Simulation summary

Formula, Functional, "q(W) (Hirshfeld, product) [e]"
"WOF₄ + H₂S → W(OH)(SH)F₄ (addition, gas phase)", ωB97X-D3(BJ), 0.85
the gas-phase addition WOCl4 + HF → W(OH)Cl4F, ωB97X-D3(BJ), 0.69